| formula | space group | system | experiment | theory | remark | enthalpy of formation [eV atom⁻¹] |
|---|---|---|---|---|---|---|
| ordered In$_{0.5}$Al$_{0.5}$As$_{0.5}$Sb$_{0.25}$P$_{0.25}$ | #1 | P1 order with 56% unlike pairs | - | PBEsol | doubtful: it includes the strain energy of another functional's geometry | -0.24 |
| YFeSi | #129 | - | - | RPBE | - | -0.57 |
| MoCu$_{5}$ | #167 | - | - | PBE | - | 0.28 |
| ordered Zr$_{0.5}$Hf$_{0.5}$O$_{2}$ | #11 | - | - | PBEsol | - | -3.60 |
| LaBiRu$_{2}$O$_{6}$ | #146 | - | - | BLYP | doubtful: it includes the strain energy of another functional's geometry | -1.57 |
| RuCoIr$_{2}$Si$_{8}$ | #99 | - | - | PW91 | doubtful: it includes the strain energy of another functional's geometry | -0.35 |
| HgMg4Te5 | I-4 | - | - | vdW-DF-cx | doubtful: it includes the strain energy of another functional's geometry | -0.68 |
| pyrite-type platinum diphosphide | - | - | - | PBEsol | - | -0.78 |
| Ag$_{2}$ZnSiH$_{8}$ | #156 | - | - | PBE+D3(BJ) | - | 0.42 |
| ScInN2 | R-3m | - | - | PBE | - | -0.76 |
| Cu$_{2}$PbGeS$_{4}$ | #82 | - | - | LAK | doubtful: it includes the strain energy of another functional's geometry | -0.46 |
| VFeNiGe | #216 | - | - | PBE | doubtful | -0.17 |
| cubic CaTiO3 | Pm-3m | - | CaTiO3 (perovskite, orthorhombic, Pnma): formation enthalpy = -1661 kJ/mol (298 K) | PBEsol | - | -3.22 |
| BiGaO$_{3}$ | #161 | - | - | PBE | - | -1.35 |
| Fe$_{2}$CoNi | #123 | - | - | PBE | - | 0.00 |
| RbEu$_{2}$Ta$_{3}$O$_{10}$ | #123 | - | - | PBE+U | - | -3.34 |